Simulation summary

We ran r²SCAN on NaCo3CrS5 [R3m] and found that its largest atomic moment is 2.78 μB, its magnetisation is 0.00 T and its lead of parallel spins over the best other order is -127 meV per magnetic atom.
When Mg6RhO8 [Fm-3m] is calculated with r²SCAN (remark: the magnetic order is undecided), the largest atomic moment is 0.58 μB, the magnetisation is 0.00 T and the lead of parallel spins over the best other order is 0.0 meV per magnetic atom.
When spinel MnIn2O4 is calculated with r2SCAN+U, the largest atomic moment is 4.15 μB, the magnetisation is 0.00 T and the lead of parallel spins over the best other order is -10.9 meV per magnetic atom.
We ran r2SCAN+U on VTcF6 [P312] and found that its largest atomic moment is 2.21 μB, its magnetisation is 0.00 T and its lead of parallel spins over the best other order is -21.1 meV per magnetic atom.
When Li2CoFe3O6 [P1] is calculated with r2SCAN+U, the largest atomic moment is 3.96 μB, the magnetisation is 0.10 T and the lead of parallel spins over the best other order is -81 meV per magnetic atom.
When K2Li3FeO4 [P21/c] is calculated with r²SCAN, the largest atomic moment is 3.60 μB, the magnetisation is 0.00 T and the lead of parallel spins over the best other order is -4 meV per magnetic atom.
We ran r²SCAN on MnFeRhSi [F-43m] and found that its largest atomic moment is 3.37 μB, its magnetisation is 0.00 T, its size of the spin polarisation at Fermi level is 0.0 % and its lead of parallel spins over the best other order is -23 meV per magnetic atom.
We ran r2SCAN+U on Ca4VO5 [R-3m] and found that its largest atomic moment is 2.23 μB, its magnetisation is 0.00 T and its lead of parallel spins over the best other order is -179 meV per magnetic atom.
We ran r2SCAN+U on FeRe3O12 [Fd-3] (remark: the magnetic order is undecided) and found that its largest atomic moment is 4.05 μB and its magnetisation is 0.16 T.
We ran r2SCAN+U on NiCr2O7 [C2] and found that its largest atomic moment is 1.68 μB, its magnetisation is 0.00 T and its lead of parallel spins over the best other order is -5 meV per magnetic atom.
We ran r2SCAN+U on Cs3MnI5 [I4/mcm] (remark: the magnetic order is undecided) and found that its largest atomic moment is 4.51 μB, its magnetisation is 0.13 T and its lead of parallel spins over the best other order is 0.0 meV per magnetic atom.
When Fe4Co3Al [Im-3m] is calculated with r²SCAN, the largest atomic moment is 2.94 μB, the magnetisation is 2.09 T, the size of the spin polarisation at Fermi level is 71 % and the lead of parallel spins over the best other order is 158.4 meV per magnetic atom.
We ran r2SCAN+U on NaFeI2F2 [I4122] and found that its largest atomic moment is 3.66 μB, its magnetisation is 0.00 T and its lead of parallel spins over the best other order is -28 meV per magnetic atom.
When LaCrTeO6 [P312] is calculated with r2SCAN+U, the largest atomic moment is 2.43 μB, the magnetisation is 0.00 T and the lead of parallel spins over the best other order is -5 meV per magnetic atom.
We ran r²SCAN on AgCo3CrS5 [R3m] and found that its largest atomic moment is 2.75 μB, its magnetisation is 0.00 T and its lead of parallel spins over the best other order is -119 meV per magnetic atom.
When BaBi2O4Cl [Cmmm] is calculated with r2SCAN+rVV10, the largest atomic moment is 0.25 μB and the size of the spin polarisation at Fermi level is 0.0 %.